Te lattice diffusion in face-centred cubic Ag
functional: r²SCAN
remark: this method missed its lab check
energy of the substitutional Te above the most stable state of Te there: 0.00 eV
energy of the pair of substitutional Te and a vacancy on Ag sites above the most stable state of Te there: 0.53 eV